Simulation summary

Crystal & Symmetry & System & Functional & Calculated band gap [eV] \\
\hline
Pd2BiTe & P-6m2 & -1.2% uniaxial strain along [1-100] & HSE06 & 0.00 \\
Sr$_{2}$PtAl & R3m & (0001) in-plane biaxial strain of -1.2% & HSE06 & 0.00 \\
PtGe$_{2}$SSe$_{2}$ & P3m1 & - & HSE06 & 0.00 \\
Li4YSc3Te8 & C2/m & - & LDA & 0.47 \\